According to B3LYP-D4/C-PCM, the first-order saddle point for OH⁻-induced cleavage of the Ga-N bond of GaCl2(H2O)-NHGa(OH)2(H2O) (GaN cluster), in water (3 further explicit waters, etchant at 1 mol/L, hydrolysis; at this point: Ga-N breaks) has a d(Ga–N) for the bond to the leaving group of 2.883 Å and an absolute value of the imaginary frequency of 140 cm-1.